{"formula": "ordered BaSi1.25Ge0.75", "sg": "R3, rhombohedral", "xc": "MS0", "remark": "doubtful: it includes the strain energy of another functional's geometry", "energy relative to the composition-weighted average of BaSi2 and BaGe2 in their P4332 forms [meV atom⁻¹]": 23.09}